DFT results

According to HSE06 hybrid DFT, the (11-20) face of Al3AsSb2 (#156) (slab thickness = 8.5 Å) has an electron affinity of 4.04 eV.

According to r2SCAN+rVV10, an ultrathin sheet of BiSbTe3 (#12) (1L nanosheet) has an electron affinity of 4.20 eV.

According to DFT (PBE), the (110) surface of orthorhombic tridymite (SiO2) (C2221) (13.2 Å film) has an electron affinity of 4.94 eV. In experiments on SiO2 (amorphous), the electron affinity is 0.9 eV (300 K, approximate).

At the DFT (PBE) level, the (010) surface of Al3PAsSb (Cm) (4.1 Å film) shows an electron affinity of 3.55 eV.

At the DFT (PBE) level, the (0001) face of beta-germanium nitride (#176) (slab thickness = 4.7 Å) shows an electron affinity of 5.70 eV.

According to PBE+D3(BJ), the (11-20) face of CsFLaN (#160) (slab thickness = 7.7 Å) has an electron affinity of 1.23 eV.

At the DFT (PBEsol) level, the (010) face of AlAs3Ga2In3P3 (#8) (slab thickness = 6.1 Å) shows an electron affinity of 4.84 eV.

According to PBE+D3(BJ), an ultrathin sheet of CaCl12Mg4Zn has an electron affinity of 3.15 eV.